| Compound | System | Functional | Remark | Result |
|---|---|---|---|---|
| Co(iPr-amd)2 adsorbed on Co/Si-terminated CoSi(100) precovered with 14.1 Si per nm² | 1.56 nm² cell, iPr-amd: N,N'-diisopropylacetamidinate | rev-vdW-DF2 | this method missed its lab check on clean surfaces | adsorption energy (negative if bound) -2.26 eV |
| amorphous multicomponent oxide with In, Ga and Zn cations in a mole ratio of 1:4:1 | Ga atom (bonded to 4 O; 3.46 Å from the defect) at interstitial H (charge +1; as a hydroxyl; nearest metals Ga at 2.5 Å, Ga at 2.5 Å, Ga at 2.8 Å, Ga at 2.8 Å and In at 3.0 Å) | r²SCAN | not checked against measurements; a learned potential made the glass; without the cell's charged background, about 0.2 eV higher per unit of positive charge; with the core hole its sign may differ | initial-state Ga 1s binding-energy shift (relative to its element's mean in the defect-free film) 0.41 eV; initial-state Ga 1s binding-energy shift (relative to the same atom without the defect) 0.05 eV |